DFT results

Formula; Space group; Case; Method; Result
Al4IrTi; Cmmm, #65; -; DFT-r2SCAN; V/N 18 Å3/atom
Hg2CdMgS4; I-42m, #121; -; GLLB-SC; directionally averaged hole effective mass (harmonic mean) 0.395 mₑ
GaCsS2; I4/mcm, #140; -; DFT-r2SCAN; E_form -1.2 eV/atom
Ru3Zr5; P4/mmm, #123; [110] axis strained uniaxially by -1.5%; CHGNet 0.3.0 (machine-learned potential); V/N 19 Å3/atom
MgZnO2; P4/nmm; -3% biaxial strain in the (001) plane; DFT-r2SCAN; out-of-plane strain normal to (001) 3.060 %
Ga2BiSbS8; Cmmm; -; DFT-PBEsol; min. optical phonon freq. at Γ (imag. as negative) -103.0 cm^-1
HfCoGe2; P4/nmm; +1.5% biaxial strain in the (110) plane; PBEsol+DMFT; "highest long-lived on-site d-electron moment in the paramagnetic (PM) phase 0.207 Bohr magnetons; max. instantaneous d moment 1.414 Bohr magnetons; ratio of the quasiparticle effective mass to the band mass 1.254"
BaMnGa2Ge; P4/mmm; +2.4% biaxial strain in the (100) plane; DFT-PBEsol; V/N 21 Å3/atom
Ru2YSiP; I4mm, #107; -; TM; V/N 16 Å3/atom
KRb4H5; R-3m, #166; biaxial ε∥ = -1%, (0001) plane; PET-OMat-S (machine-learned potential); V/N 26 Å3/atom
PtPdW; Cmcm, #63; biaxial ε∥ = +3.6%, (100) plane; DFT-HSE06; "electronic DOS in a window of about ±0.2 eV centered on the Fermi energy 0.515 states/eV per atom; strain energy per atom 66.84 meV atom⁻¹; mean in-plane stress (negative in compression) 18.84 GPa"
calcite-type GaBO3; R-3c, #167; -; DFT-PBEsol; calculated lowest direct bandgap 4.160 eV